mottramite (PbCuVO4(OH))
functional: r2SCAN meta-GGA
modulus of the Cu atomic spin moment with SO coupling: 0.67 Bohr magnetons

Sr2Mg3H10 (strontium magnesium hydride) [C2/m, No. 12]
functional: r2SCAN meta-GGA
energy separation between the two highest valence bands: 0.18 eV

Sc2VCo3 [P63/mmc]
functional: r2SCAN meta-GGA
imaginary part of the dielectric constant due to interband transitions at 3 eV: 20
imaginary part of the dielectric constant due to interband transitions at 5 eV: 7.6

Ca3Rh2Si4 (calcium rhodium silicide) [C2/m, No. 12]
functional: r2SCAN meta-GGA
imaginary part of the dielectric constant due to interband transitions at 0.5 eV: 38
imaginary part of the dielectric constant due to interband transitions at 0.75 eV: 28
imaginary part of the dielectric constant due to interband transitions at 1 eV: 23
imaginary part of the dielectric constant due to interband transitions at 1.25 eV: 17
imaginary part of the dielectric constant due to interband transitions at 1.5 eV: 15
imaginary part of the dielectric constant due to interband transitions at 2 eV: 15